DFT results

| formula | functional | remark | thermodynamic energy threshold E_thr at 0 K [eV] |
|---|---|---|---|
| electron-induced breakup of a free Ta(SH) molecule into atomic tantalum, the SH⁺ cation and 2 outgoing electrons | ωB97M-V//ωB97X-D3(BJ) | not checked against measurements; a ground state's spin is unsure; an atom's spin-orbit lowering may be too small | 13.58 |